Simulation summary

[r2SCAN meta-GGA] Pd3TlPbS2 (palladium thallium lead sulfide) (No. 166): net magnetic moment μ = 0.00 μB/atom